Calculated properties

MACE-MPA-0 (machine-learned potential) run on TiIrAgGa (F4̄3m, cubic) finished: frequency of the lowest Γ-point optical mode (negative values denote imaginary frequencies) = 73.52 cm^-1
HISS run on hcp Sn (P6₃/mmc, hexagonal) finished: density of states within about 0.2 eV of the Fermi energy = 0.410 states/eV per atom
MACE-MPA-0 (machine-learned potential) run on InAl3P3As (Pm), on the lattice of GaAl3P3As finished: frequency of the lowest Γ-point optical mode (negative values denote imaginary frequencies) = 65.34 cm^-1
PET-OMat-S (machine-learned potential) run on CuAu₂Zn (P4mm, tetragonal) finished: E_form = -0.1 eV/atom
DFT-HSE06 run on YMn₂Pb₂ (I4/mmm, tetragonal) (remark: not the ground state) finished: average volume per atom = 25 A^3/atom
DFT-PBEsol run on Ag₂CdGeSe₃S (Cm, monoclinic) finished: maximum phonon frequency at Γ (simulation cell) = 338.3 cm^-1, E_mix (ref. Ag₂CdGeS₄ and Ag₂CdGeSe₄, both I4̄2m) = 1.487 meV/atom
optPBE-vdW run on Ir2NiAg2 (R-3m) finished: average volume per atom = 15 A^3/atom
DFT-HSE06 run on Ti2IrPtGe2 (P-4m2) finished: density of states within about 0.4 eV of the Fermi energy = 0.689 states/eV per atom
r²SCAN+D3(BJ) run on GaSb (R-3m) finished: computed minimum direct band gap = 0.322 eV; vs experimental value: GaSb (zinc-blende, F-43m): band gap 0.68 eV (direct)
DFT-PBEsol run on La₂O₂Se (I4/mmm, tetragonal), (001) biaxial strain, ε = +1% finished: frequency of the lowest Γ-point optical mode (negative values denote imaginary frequencies) = 69.62 cm^-1, orientation-averaged phonon thermal conductivity at room temperature = 7.393 W/(m K), 300 K lattice thermal conductivity (LTC) transverse to the c axis = 9.208 W/(m K), c-axis lattice thermal conductivity at room temperature = 3.762 W/(m K), directionally averaged lattice thermal conductivity at room temperature without isotope scattering = 7.524 W/(m K)
DFT-r2SCAN run on KSrCO₃F (P6̄m2, hexagonal) finished: E_form = -2.6 eV/atom
DFT-PBEsol run on Ca2AuNi2 (Immm) (remark: without LO-TO splitting) finished: highest Γ-point phonon frequency = 222 cm^-1